At the r²SCAN level, zircon-type LuVO4 in I41/amd (+1.2% uniaxial strain along [001]) shows an average strain perpendicular to the loading direction of -0.341 %.

At the r²SCAN level, AcCsSeTe in R3m (uniaxial strain ∥ [112̄0]: +1%) shows an average strain perpendicular to the loading direction of -0.277 %.

According to r²SCAN, CoSiTi in P6̄2m (uniaxial strain ∥ [112̄0]: +2.4%) has an average strain perpendicular to the loading direction of -0.635 %.

At the r²SCAN level, AlB2N2P in I-4m2 (-1.5% uniaxial strain along [110]) shows an average strain perpendicular to the loading direction of 0.383 %.

At the r²SCAN level, hcp ruthenium (uniaxial strain ∥ [0001]: -1.5%) shows an average strain perpendicular to the loading direction of 0.389 %.

At the rev-vdW-DF2 level, 3R-tungsten disulfide (uniaxial strain ∥ [11̄00]: -1.2%) shows an average strain perpendicular to the loading direction of 0.274 %.

According to r²SCAN+D3(BJ), Hf₂NbSe₂Te₄ in P3m1 (uniaxial strain ∥ [112̄0]: +1.5%) has an average strain perpendicular to the loading direction of -0.306 %.

At the r²SCAN level, MgRhZr₂ in P4mm (uniaxial strain ∥ [110]: +1.5%) shows an average strain perpendicular to the loading direction of -0.487 %.